DFT results

We ran r²SCAN+rVV10 on a film of Be (0001) on matlockite-type LaOBr (001) and found that its spacing is 3.56 Å.
We ran r²SCAN+rVV10 on a film of Zn (0001) on SiO2 (0001) (quartz type) and found that its spacing is 3.33 Å.
We ran r²SCAN+rVV10 on a film of Bi (0001) on Mg-terminated cubic perovskite-type KMgF3 (001) and found that its spacing is 3.12 Å.
When 1L-SnSe/Cr (110) is calculated with r²SCAN+rVV10 (remark: the sheet didn't stay whole), the spacing is 1.948 Å.
We ran r²SCAN+rVV10 on MoO3 on MoSe2 (remark: unreliable, as it has next to no gap) and found that its spacing is 2.958 Å and its interface dipole is 1.029 eV.
We ran r²SCAN+rVV10 on a film of Pt (111) on K-terminated cubic perovskite-type KMgF3 (001) and found that its spacing is 2.98 Å.
When 1L-ZrNCl/Sb (01-12) is calculated with r²SCAN+rVV10, the spacing is 3.378 Å and the change of vacuum level on adding the sheet is 0.573 eV.
We ran r²SCAN+rVV10 on Bi2Te3 on GeH (remark: unreliable, as it has next to no gap) and found that its spacing is 2.612 Å and its interface dipole is 0.042 eV.
When a film of Rh (001) on SiO2 (111) (α-cristobalite type) is calculated with r²SCAN+rVV10, the spacing is 2.48 Å.
We ran r²SCAN+rVV10 on 1L-MoO3/1L-HfSe3 (remark: unreliable, as it has next to no gap) and found that its spacing is 2.953 Å.
When a film of Bi (0001) on fluorite-type BaF2 (111) is calculated with r²SCAN+rVV10, the spacing is 2.95 Å.
We ran r²SCAN+rVV10 on a film of Os (0001) on BaO-terminated cubic perovskite-type BaTiO3 (001) and found that its spacing is 3.51 Å.
We ran r²SCAN+rVV10 on a film of Bi (0001) on rock salt-type ZrN (001) (remark: the work of adhesion missed its lab check) and found that its spacing is 2.89 Å.
We ran r²SCAN+rVV10 on a film of Al (001) on rock salt-type LiCl (001) and found that its spacing is 3.60 Å.
We ran r²SCAN+rVV10 on Au(111) on SiO2(0001) (quartz structure) and found that its spacing is 3.10 Å.
When a film of Au (111) on γ-LiAlO2-type LiAlO2 (100) is calculated with r²SCAN+rVV10, the spacing is 2.30 Å.